| Formula | System | Theory | Remark | Result |
|---|---|---|---|---|
| one Sc atom on free-standing monolayer h-BN with a four-atom hole (one N and its three neighbours) whose 6 rim atoms are replaced by O | - | rev-vdW-DF2 on r2SCAN+rVV10 geometries | not checked against measurements; leaving the opening costs more | through-plane migration barrier across the sheet from the landing site 0.15 eV |
| one F atom on free-standing graphene with a divacancy whose 4 rim atoms each carry one H | - | RPBE-D3(0) on r2SCAN+rVV10 geometries | r2SCAN+rVV10 missed the one such barrier measured; the highest hop lies on one face, not in the crossing; partly strain, at r2SCAN+rVV10's lattice constant | through-sheet diffusion barrier measured from the landing position 1.67 eV; energy at the translocation transition state referenced to the gas-phase atom -0.82 eV; energy relative to ½ F2 at the transition state for passing through 0.16 eV; relative energy of the penetration transition state, pristine-sheet adatom reference 0.71 eV |
| single Y atom on Se-deficient freestanding monolayer InSe, one Se atom removed from the top surface | - | RPBE on r2SCAN+rVV10 geometries | not checked against measurements; may not be converged; a trap on the path costs more to leave; from below, a trap on the path costs more to leave | top-to-bottom penetration barrier (Eb) from the as-landed adsorbed state 1.01 eV; through-layer migration barrier for an atom landing on the lower face, relative to its landing site 0.83 eV |
| one S atom on free-standing monolayer h-BN with a four-atom hole (one N and its three neighbours) | - | rev-vdW-DF2 on r2SCAN+rVV10 geometries | r2SCAN+rVV10 missed the one such barrier measured; bonds of the sheet break open; the top is no saddle, but the path's highest minimum; only between two bound sites, not for getting free; leaving the opening costs more; partly strain, at r2SCAN+rVV10's lattice constant | through-sheet diffusion barrier measured from the landing position 0.00 eV; through-sheet barrier measured from the most strongly bound site 0.03 eV |
| lone molybdenum atom on a free-standing one-layer 1H-MoTe2 membrane with one missing Te atom in the top face | - | r2SCAN+rVV10 | not checked against measurements; assumes that the spin changes freely; leaving the opening costs more | top-to-bottom penetration barrier (Eb) from the as-landed adsorbed state 2.28 eV; through-layer migration barrier for an atom landing on the lower face, relative to its landing site 2.28 eV |
| one Se atom on free-standing monolayer 1H-WSe2 with two Se vacancies, one in each face and as close as they can be | - | RPBE-D3(0) on r2SCAN+rVV10 geometries | r2SCAN+rVV10 missed the one such barrier measured; bonds of the sheet break open; only between two bound sites, not for getting free; assumes that the spin changes freely; leaving the opening costs more; changing places with one of the sheet's atoms may be far easier; partly strain, at r2SCAN+rVV10's lattice constant | through-sheet diffusion barrier measured from the landing position 2.84 eV |
| Ca/1T-TiS2 monolayer with one upper-face S monovacancy (one Ca atom, no substrate) | - | rev-vdW-DF2 on r2SCAN+rVV10 geometries | not checked against measurements | top-to-bottom penetration barrier (Eb) from the as-landed adsorbed state 2.01 eV; through-layer migration barrier for an atom landing on the lower face, relative to its landing site 2.49 eV |
| lone Mn atom on free-standing graphene with a triangular tetravacancy (central C and its three neighbours missing) singly H-terminated at its 6 rim sites | - | rev-vdW-DF2 on r2SCAN+rVV10 geometries | not checked against measurements | through-plane migration barrier across the sheet from the landing site 0.54 eV |
| one C atom on free-standing monolayer 1H-MoS2 with two S vacancies, one in each face and as close as they can be | - | RPBE-D3(0) on r2SCAN+rVV10 geometries | r2SCAN+rVV10 missed the one such barrier measured; only between two bound sites, not for getting free; partly strain, at r2SCAN+rVV10's lattice constant | through-sheet diffusion barrier measured from the landing position 0.51 eV |
| single V atom on Se-deficient freestanding monolayer GaSe, one Se atom removed from the top surface | - | r2SCAN+rVV10 | not checked against measurements; a trap on the path costs more to leave; from below, a trap on the path costs more to leave; assumes that the spin changes freely; leaving the opening costs more | top-to-bottom penetration barrier (Eb) from the as-landed adsorbed state 1.68 eV; through-layer migration barrier for an atom landing on the lower face, relative to its landing site 0.72 eV |
| lone iron adatom on suspended monolayer graphene with a subnanometre one-ring pore (six C atoms removed) whose 6 edge atoms are each capped by one hydrogen atom | - | RPBE on r2SCAN+rVV10 geometries | not checked against measurements; the top is a crossing of two electronic states; assumes that the spin changes freely | through-plane migration barrier across the sheet from the landing site 0.73 eV |
| single Br atom on free-standing 1H-WS2 (monolayer), two S vacancies, one per face, at the shortest possible distance | - | RPBE-D3(0) on r2SCAN+rVV10 geometries | r2SCAN+rVV10 missed the one such barrier measured; bonds of the sheet break open; new bonds form within the sheet; an electronic state is unsure; the atom probably desorbs more easily than it passes; partly strain, at r2SCAN+rVV10's lattice constant | through-sheet diffusion barrier measured from the landing position 4.87 eV |
| one Cd atom on free-standing monolayer 1H-MoSe2 with two neighbouring empty Se columns | - | RPBE on r2SCAN+rVV10 geometries | not checked against measurements | through-plane migration barrier across the sheet from the landing site 0.20 eV |
| Cr on free-standing pristine 1L 1H-MoS2 under +6% biaxial strain (tensile) | - | RPBE on r2SCAN+rVV10 geometries | not checked against measurements; assumes that the spin changes freely | through-plane migration barrier across the sheet from the landing site 0.94 eV |
| single Nb atom on freestanding pristine monolayer 1T-PtS2 | - | RPBE on r2SCAN+rVV10 geometries | not checked against measurements; a trap on the path costs more to leave | through-plane migration barrier across the sheet from the landing site 1.83 eV |
| one H atom on free-standing monolayer h-BN with a Stone–Wales defect | relaxed defect has inequivalent sides, one taken as the top | RPBE-D3(0) on r2SCAN+rVV10 geometries | r2SCAN+rVV10 missed the one such barrier measured; the atom heals the defect; the atom probably desorbs more easily than it passes; partly strain, at r2SCAN+rVV10's lattice constant | barrier for passage through the layer for an atom arriving from above, measured from where it lands 1.39 eV; translocation barrier from the lower-side landing site 1.66 eV |